AgPdRb2F6 in Fm-3m by DFT-PBEsol => volume 16 Å³/atom
Sc2YLi3S3Te3 in P31m, (10-10) biaxial strain, ε = -1.6% by DFT-r2SCAN => strain energy Es 3.463 meV per atom, average in-plane normal stress (+ tensile, − compressive) -1.412 GPa